With HSE06, we obtain for Cd substituting for Ag (site 1 of 3) in Ba2Ag4Ga3Al [C222] (1 in 12) (remark: doubtful: the cells may differ in a second way, such as a distortion that only some of them made, so their differences needn't come from the stated change) a substitution energy E_sub of -0.28 eV.
With HSE06, we obtain for a Bi_Mg center in Sn₂ZnMgAs₄ [I4̄] (1 out of 5) a calculated largest eigenvalue gap in the neighborhood of the Fermi level of 0.557 eV and a calculated occupied-unoccupied gap of 0.000 eV.
With r2SCAN, we obtain for Al₂GaCa₂ [C2/m] a lattice constant a of 10.94 angstrom, a lattice constant b of 4.479 angstrom, a c-axis length of 11.09 angstrom, a calculated density of 2.807 g/cm^3, an average nearest-neighbor distance of 2.853 angstrom and a conventional unit cell angle β of 117.4 deg.
Calculations on SnCdEu [P6₃mc] with PBEsol (remark: doubtful) yield an average DOS within approximately ±0.4 eV of the Fermi level of 2.102 states/eV per atom.
Calculations on an Ag_Nb center in Cu3Au-type Ir₃Nb (x_Ag = 25%) with r2SCAN yield an average DOS within approximately ±0.4 eV of the Fermi level of 0.683 states/eV per atom.
Calculations on ordered BaSe₀.₂₅Te₀.₇₅ [Pmmm] with r²SCAN+D4 yield a calculated largest eigenvalue gap in the neighborhood of the Fermi level of 1.993 eV and a calculated occupied-unoccupied gap of 1.993 eV.
Calculations on a neutral V_Au center in Ga₂ZnAuSr [I4̄m2] (25-atom supercell, referenced to the pure elements) with BEEF-vdW (remark: doubtful: it includes the strain energy of another functional's geometry) yield a ΔE_f of 1.07 eV.
With rev-vdW-DF2, we obtain for a PtLaGe₃(110) slab [P2/m] (d_slab = 12.0 Å) a calculated bandgap of 0.00 eV.
Calculations on a Rh₃Ir₄(101) slab [I4/mmm] (d_slab = 8.0 Å) with r2SCAN yield an average nearest-neighbor distance of 2.596 angstrom, a z_max − z_min of the slab's atomic positions of 7.360 angstrom and a shortest nearest-neighbor distance of 2.560 angstrom.
With r²SCAN+rVV10, we obtain for a PdCoSi(100) slab [P4/nmm] (d_slab = 10.5 Å) a total magnetic moment per atom of 0.11 μ_B/atom.
With SOGGA, we obtain for ZrHfAs₂S₂ [C2] an average DOS within approximately ±0.4 eV of the Fermi level of 0.192 states/eV per atom.
With HSE06, we obtain for a Ni₂BaGe(101̄0) slab [P6₃/mmc] (d_slab = 7.1 Å) a vacuum work function of 2.70 eV.
With HSE06, we obtain for In₂Ag₂AuPd₂ [C2/m] an average DOS within approximately ±0.2 eV of the Fermi level of 0.258 states/eV per atom.
Calculations on a neutral Sr_Rb center in CdSrRb₂As₂ [P4̄m2] (24-atom supercell, referenced to the pure elements) with PET-OMat-S (machine-learned potential) yield a ΔE_f of -0.26 eV.
With MACE-MPA-0 (machine-learned potential), we obtain for a neutral O vacancy (site 3 of 6) in MgZnSn3O8 [Cm] (26-atom cell, from the pure elements) a ΔE_f of 4.08 eV.
Calculations on GaCr₂V₂Se₈ [Imm2] with r2SCAN (remark: doubtful: the cell's symmetry or starting geometry may have kept it from a lower structure) yield an average DOS within approximately ±0.4 eV of the Fermi level of 0.270 states/eV per atom and a spin polarisation near the Fermi level of 96.43 %.
With HSE06, we obtain for an Al₂Ga₃P₄Sb(010) slab [Imm2] (d_slab = 7.9 Å) an E_vac − E_VBM of 5.17 eV.
Calculations on an In_Mg center in AgPt₉Mg₂ [P4/mmm] (1 out of 8) with PBEsol yield a substitution energy E_sub of 0.94 eV.
With PET-OMat-S+D3(BJ) (machine-learned potential), we obtain for AuGaTe3 [P-1] a bulk modulus B of 31 GPa.
With r2SCAN, we obtain for a Cu_Ni center in ZnNiY₂ [Fm3̄m] (1 out of 8) an average DOS within approximately ±0.4 eV of the Fermi level of 0.647 states/eV per atom.
With r2SCAN, we obtain for the (001) surface of ScCrO3 [Pnma] (5.0 Å film) (remark: not the ground state) a total magnetic moment per atom of 0.60 μ_B/atom.
With r²SCAN+SOC, we obtain for an AuPd₄Sc₅(101) slab [P4/mmm] (d_slab = 12.8 Å) (remark: doubtful: it includes the strain energy of another functional's geometry) a surface energy σ of 1.65 J m⁻².
With r²SCAN+SOC, we obtain for In substituting for Ir in L12 TaIr3 [Pm-3m] (1 in 24) an average DOS within approximately ±0.4 eV of the Fermi level of 0.365 states/eV per atom.
With LDA, we obtain for a neutral Seᵢ center in 2H-vanadium(IV) selenide (simulation box of 24 atoms) (remark: doubtful: the moment doesn't fit the electron count, so bands are partly filled on this k-mesh) a net magnetic moment of the simulation cell (spin only) of 2.866 Bohr magnetons and a maximum local spin moment of 0.582 Bohr magnetons.
Calculations on ZnTe (zinc telluride) [P6₄22] with DD-RSH-CAM yield a calculated largest eigenvalue gap in the neighborhood of the Fermi level of 1.476 eV and a calculated occupied-unoccupied gap of 1.476 eV. In experiments on ZnTe (F-43m), the band gap is 2.26 eV (bulk).
With PBEsol, we obtain for In₂TeS₄ [I4/m] an atomic volume of 25.4 Å³/atom.
With LDA, we obtain for the (010) surface of CoPS [Pmn21] (8.7 Å film) (remark: doubtful: it includes the strain energy of another functional's geometry) a surface energy σ of 1.97 J m⁻².
With HSE06, we obtain for the (010) surface of PtAuAg2 [C2/m] (8.5 Å film) (remark: doubtful: it includes the strain energy of another functional's geometry) a surface energy σ of 1.15 J m⁻².
With r²SCAN+rVV10, we obtain for a GaScO₃(101̄0) slab [P6₃/mmc] (d_slab = 5.7 Å) a conduction band minimum below the vacuum level of 4.17 eV.
With r2SCAN, we obtain for AuAgBa₂O₄ [P4/mmm] a lattice constant a of 4.018 angstrom, a c-axis length of 9.099 angstrom, a calculated density of 7.275 g/cm^3, an average nearest-neighbor distance of 2.205 angstrom and an average distance between Ag and its 4 nearest neighbours of 2.009 angstrom.
With HSE06, we obtain for a Cs_Rb center in AuKRbSb [P2₁/m] (1 out of 8) (remark: doubtful: it includes the strain energy of another functional's geometry) a substitution energy E_sub of 0.02 eV.
Calculations on BiInMg [Pnma] with r2SCAN (remark: without LO-TO splitting) yield an ω_max(Γ) of 188 1/cm.